{"formula": "Li6BiTaO8", "sg": "P2", "xc": "DFT-HSE06", "V/N [Å³ per atom]": 9.8}
{"formula": "YZnAsO", "sg": "P63mc", "xc": "r2SCAN+rVV10", "V/N [Å³ per atom]": 17.5}
{"formula": "Sc2Zr2Tl4C3", "sg": "P-3m1", "xc": "DFT-r2SCAN", "V/N [Å³ per atom]": 19.6}
{"formula": "magnesium selenide", "sg": "P63/mmc", "xc": "DFT-r2SCAN", "V/N [Å³ per atom]": 20.4}